Simulation summary

With r²SCAN, we obtain for La₃Au₄Si₄ (space group #71) an interband ε2 (3 eV) of 16 and an interband ε2 (5 eV) of 7.9.
With r²SCAN, we obtain for Ni3PtO (space group Pm-3m) an interband ε2 (3 eV) of 12 and an interband ε2 (5 eV) of 6.0.
With r²SCAN, we obtain for Y₃Mg₃RhIr₂ (space group #189) an interband ε2 (3 eV) of 14 and an interband ε2 (5 eV) of 5.9.
With r²SCAN, we obtain for LaMgAg₂ (space group #166) an interband ε2 (0.5 eV) of 37, an interband ε2 (0.75 eV) of 24, an interband ε2 (1 eV) of 20, an interband ε2 (1.25 eV) of 19, an interband ε2 (1.5 eV) of 19 and an interband ε2 (2 eV) of 12.
Calculations on AuSb (space group Cm) with r²SCAN yield an interband ε2 (3 eV) of 6.9 and an interband ε2 (5 eV) of 3.2.
Calculations on Tb₃Rh₃Ga₈ (space group #71) with r²SCAN yield an interband ε2 (3 eV) of 17 and an interband ε2 (5 eV) of 9.2.
With r²SCAN, we obtain for Mg4Au2Ga5 (space group P2/m) an interband ε2 (3 eV) of 10 and an interband ε2 (5 eV) of 2.9.
With r²SCAN, we obtain for Ca6SbO8 (space group Fm-3m) an interband ε2 (0.5 eV) of 0.00, an interband ε2 (0.75 eV) of 0.00, an interband ε2 (1 eV) of 0.00, an interband ε2 (1.25 eV) of 0.00, an interband ε2 (1.5 eV) of 0.00 and an interband ε2 (2 eV) of 0.36.
Calculations on Sr12Cu6In (space group Im-3) with r²SCAN yield an interband ε2 (3 eV) of 6.0 and an interband ε2 (5 eV) of 2.6.
Calculations on MgPtAl₅ (space group #123) with r²SCAN yield an interband ε2 (3 eV) of 12 and an interband ε2 (5 eV) of 4.4.
Calculations on Ir₄InB₄ (space group #86) with r²SCAN yield an interband ε2 (3 eV) of 16 and an interband ε2 (5 eV) of 9.9.
Calculations on TaNbAl6 (space group P4/mmm) with r²SCAN yield an interband ε2 (3 eV) of 33 and an interband ε2 (5 eV) of 15.
Calculations on HfPdAu (space group #129) with r²SCAN yield an interband ε2 (0.5 eV) of 22, an interband ε2 (0.75 eV) of 13, an interband ε2 (1 eV) of 9.4, an interband ε2 (1.25 eV) of 9.8, an interband ε2 (1.5 eV) of 8.5 and an interband ε2 (2 eV) of 11.
With r²SCAN, we obtain for Sr₃In₂Si₂ (space group #71) an interband ε2 (0.5 eV) of 6.8, an interband ε2 (0.75 eV) of 7.9, an interband ε2 (1 eV) of 11, an interband ε2 (1.25 eV) of 9.8, an interband ε2 (1.5 eV) of 11 and an interband ε2 (2 eV) of 12.
Calculations on CaNi6Sb4 (space group P-6m2) with r²SCAN yield an interband ε2 (3 eV) of 12 and an interband ε2 (5 eV) of 8.1.
With r²SCAN, we obtain for Sc₂FeAl₃ (space group #166) an interband ε2 (0.5 eV) of 46, an interband ε2 (0.75 eV) of 31, an interband ε2 (1 eV) of 21, an interband ε2 (1.25 eV) of 20, an interband ε2 (1.5 eV) of 22 and an interband ε2 (2 eV) of 16.
With r²SCAN, we obtain for W₄SiB (space group #124) an interband ε2 (3 eV) of 15 and an interband ε2 (5 eV) of 14.
Calculations on Y₂RhCu₂ (space group #12) with r²SCAN yield an interband ε2 (3 eV) of 12 and an interband ε2 (5 eV) of 5.7.
With r²SCAN, we obtain for Pd₂ZnIn₂ (space group #164) an interband ε2 (0.5 eV) of 40, an interband ε2 (0.75 eV) of 19, an interband ε2 (1 eV) of 15, an interband ε2 (1.25 eV) of 9.9, an interband ε2 (1.5 eV) of 8.8 and an interband ε2 (2 eV) of 11.
With r²SCAN, we obtain for CaNbGe (space group #129) an interband ε2 (3 eV) of 19 and an interband ε2 (5 eV) of 6.1.
Calculations on Ti₂RhZn (space group #123) with r²SCAN yield an interband ε2 (3 eV) of 13 and an interband ε2 (5 eV) of 9.3.
Calculations on La₄GaBiN (space group #63) with r²SCAN+rVV10 yield an interband ε2 (0.5 eV) of 32, an interband ε2 (0.75 eV) of 24, an interband ε2 (1 eV) of 24, an interband ε2 (1.25 eV) of 19, an interband ε2 (1.5 eV) of 17 and an interband ε2 (2 eV) of 12.
With r²SCAN, we obtain for SrPtGe₂ (space group #166) an interband ε2 (0.5 eV) of 18, an interband ε2 (0.75 eV) of 9.2, an interband ε2 (1 eV) of 21, an interband ε2 (1.25 eV) of 20, an interband ε2 (1.5 eV) of 16 and an interband ε2 (2 eV) of 13.
Calculations on Ca₂Au₁₅Bi₂ (space group #166) with r²SCAN yield an interband ε2 (0.5 eV) of 107, an interband ε2 (0.75 eV) of 64, an interband ε2 (1 eV) of 46, an interband ε2 (1.25 eV) of 37, an interband ε2 (1.5 eV) of 26 and an interband ε2 (2 eV) of 14.
Calculations on LiRuSn₄ (space group #140) with r²SCAN yield an interband ε2 (0.5 eV) of 31, an interband ε2 (0.75 eV) of 19, an interband ε2 (1 eV) of 16, an interband ε2 (1.25 eV) of 22, an interband ε2 (1.5 eV) of 24 and an interband ε2 (2 eV) of 23.
Calculations on TaCu₂Au₃ (space group #123) with r²SCAN yield an interband ε2 (3 eV) of 11 and an interband ε2 (5 eV) of 6.6.
With r²SCAN, we obtain for YMg₇ (space group #139) an interband ε2 (3 eV) of 7.1 and an interband ε2 (5 eV) of 1.4.
Calculations on Hf₅GaSb₃ (space group #193) with r²SCAN yield an interband ε2 (3 eV) of 13 and an interband ε2 (5 eV) of 12.
Calculations on Pd₂SnSb (space group #51) with r²SCAN yield an interband ε2 (3 eV) of 8.3 and an interband ε2 (5 eV) of 6.5.
With r²SCAN, we obtain for La₃InB (space group #221) an interband ε2 (3 eV) of 9.5 and an interband ε2 (5 eV) of 4.6.
With r²SCAN, we obtain for Ta2PdPt (space group Cmmm) an interband ε2 (0.5 eV) of 38, an interband ε2 (0.75 eV) of 31, an interband ε2 (1 eV) of 34, an interband ε2 (1.25 eV) of 35, an interband ε2 (1.5 eV) of 35 and an interband ε2 (2 eV) of 23.
Calculations on YMg₃Al₈ (space group #156) with r²SCAN yield an interband ε2 (3 eV) of 15 and an interband ε2 (5 eV) of 3.1.